At the r²SCAN, of the electrons alone, at long wavelengths level, NaCl (F-43m) shows a birefringence of 0.000 and a refractive index of 1.431. In the lab, NaCl (Fm-3m) shows a refractive index of 1.53 (yellow light). According to r²SCAN, of the electrons alone, at long wavelengths, CdSiP2 (Pca21) has a birefringence of 0.028 and a refractive index of 3.097. When CdSiP2 (I-42d) is measured, the refractive index is 3.379 (at 632.8 nm, along c, 300 K). When CdSiP2 (chalcopyrite, I-42d) is measured, the size of the birefringence is 0.05 (at 1000 nm). According to r²SCAN, of the electrons alone, at long wavelengths, Hf2TiS6 (P-31m) has a birefringence of 0.969 and a refractive index of 3.080. At the HSE06, of the electrons alone, at long wavelengths level, sillimanite (Al2SiO5) shows a birefringence of 0.019 and a refractive index of 1.641. Measurements on it find a size of the birefringence of 0.021 (sillimanite, single crystal, at 589 nm) and a refractive index of 1.66 (sillimanite, at 589 nm). According to r²SCAN, of the electrons alone, at long wavelengths, Pb3Po2Se (P-3m1) has a birefringence of 0.140 and a refractive index of 5.273. At the HSE06, of the electrons alone, at long wavelengths level, KNaCa2(CO3)2F2 (P-3m1) shows a birefringence of 0.103 and a refractive index of 1.444. At the r²SCAN, of the electrons alone, at long wavelengths level, KVBr6 (Pa-3) shows a birefringence of 0.000 and a refractive index of 3.115. At the r²SCAN, of the electrons alone, at long wavelengths level, BiInTe3 (R3m) shows a birefringence of 0.365 and a refractive index of 3.571. At the r²SCAN, of the electrons alone, at long wavelengths level, NaSbTe2 (R-3m) shows a birefringence of 1.357 and a refractive index of 3.766. According to r²SCAN, of the electrons alone, ZnBe2Br6 (Pmm2) has a birefringence of 0.086 and a refractive index of 1.841. At the r²SCAN, of the electrons alone, at long wavelengths level, BiSeI (Pnma) shows a birefringence of 0.636 and a refractive index of 3.042. At the r²SCAN, of the electrons alone level, ICl3 (P-1) shows a birefringence of 0.703 and a refractive index of 2.003. At the r²SCAN, of the electrons alone, at long wavelengths level, Sc3AsO6 (P-3) shows a birefringence of 0.170 and a refractive index of 2.022. According to r²SCAN, of the electrons alone, at long wavelengths, Na2GeBr4 (Fmm2) has a birefringence of 0.076 and a refractive index of 1.942. At the HSE06, of the electrons alone, at long wavelengths level, Ca2SnO4 (Pbam) shows a birefringence of 0.055 and a refractive index of 1.865. According to r²SCAN, of the electrons alone, at long wavelengths, GaSbO3 (R3m) has a birefringence of 0.098 and a refractive index of 2.160. According to r²SCAN, of the electrons alone, at long wavelengths, GeI3F (R3m) has a birefringence of 0.361 and a refractive index of 1.907. According to HSE06, of the electrons alone, at long wavelengths, LuTiTaO6 (P3) has a birefringence of 0.245 and a refractive index of 2.083. According to r²SCAN, of the electrons alone, at long wavelengths, Ge2PoI2 (R3m) has a birefringence of 0.612 and a refractive index of 3.340. According to r²SCAN, of the electrons alone, ScOBr (Pmmn) has a birefringence of 0.214 and a refractive index of 1.943. According to r²SCAN, of the electrons alone, Ra2SrBr6 (I4/mmm) has a birefringence of 0.007 and a refractive index of 1.752. At the r²SCAN, of the electrons alone, at long wavelengths level, NaGaTe2 (I4/mcm) shows a birefringence of 0.482 and a refractive index of 2.891. According to r²SCAN, of the electrons alone, at long wavelengths, phenakite-type Li2BeF4 has a birefringence of 0.005 and a refractive index of 1.333. In the lab, Li2BeF4 (R-3) shows a size of the birefringence of 0.006 (rhombohedral) and a refractive index of 1.3 (rhombohedral). According to r²SCAN, of the electrons alone, at long wavelengths, Sb2TeS2 (P2_1/c) has a birefringence of 0.838 and a refractive index of 3.308. According to r²SCAN, of the electrons alone, at long wavelengths, Zn3AlAsTe3 (R3m) has a birefringence of 0.023 and a refractive index of 2.865. At the r²SCAN, of the electrons alone, at long wavelengths level, Ba2PdTe (R-3m) shows a birefringence of 0.092 and a refractive index of 2.912. At the r²SCAN, of the electrons alone, at long wavelengths level, Li2PdI6 (C2/m) shows a birefringence of 1.588 and a refractive index of 2.649. At the r²SCAN, of the electrons alone, at long wavelengths level, V2Mo2O11 (C2) shows a birefringence of 0.582 and a refractive index of 2.354. According to r²SCAN, of the electrons alone, at long wavelengths, BeP2O6 (I-42m) has a birefringence of 0.015 and a refractive index of 1.435. At the HSE06, of the electrons alone, at long wavelengths level, Na4WO5 (P-1) shows a birefringence of 0.078 and a refractive index of 1.739. According to r²SCAN, of the electrons alone, at long wavelengths, Ba2ScSbO6 (Fm-3m) has a birefringence of 0.000 and a refractive index of 2.050. According to r²SCAN, of the electrons alone, at long wavelengths, Ba2TiS4 (Pnma) has a birefringence of 0.106 and a refractive index of 2.298.